Simulation summary

bare InAs(110), etch step *InCl + Cl2(g) → *InCl-Cl + Cl (on 1 As), where Cl is shared with In (Cl2 splitting its Cl-Cl bond; once the site has reacted with 1 Cl2), 1.57 nm² cell / r²SCAN+rVV10 (remark: not checked against measurements; other bonds change too) / relative energy of the most energetically favourable product found for the same dissociation (separated reactants taken as zero, bonding possibly unlike that in the equation) -2.71 eV